First-principles data

film of Li₂Te(111) [Fm3̄m] on ZnSe(110) [F4̄3m] by r2SCAN+rVV10 => work of separation 0.362 J/m², shortest distance across 2.47 Å, interface dipole -1.37 eV
film of HfTe₂(0001) [P3̄m1] on ZrTe₂(0001) [P3̄m1] by r2SCAN+rVV10 => work of separation 0.342 J/m², shortest distance across 3.98 Å, contact potential -0.135 eV